Task: estimate the r²SCAN result for Si: silicon with 3 Cu added and 1 Si removed, in charge state +1, structure 41f2bc.
Answer: energy difference ΔE with respect to the starting configuration -0.37 eV

Q: What does HSE06, with the vacuum from r2SCAN+rVV10 give for the WO$_3$(102) surface [P2$_1$/c] (against: Si)?
A: The E$_{vac}$ − E$_{VBM}$ (HSE06) is 9.95 eV and the electron affinity (EA) from the HSE06 hybrid functional is 6.70 eV.

Q: What does G₀W₀@r2SCAN give for PbMgGe$_2$Cl$_{14}$ [P$\bar{3}$1c]?
A: The calculated G0W0 band gap is 4.14 eV.

Q: What does r2SCAN+rVV10 give for the BaInSiH(0001) surface [P3m1] (remark: may be polar)?
A: The E$_{surf}$ is 0.75 J/m2.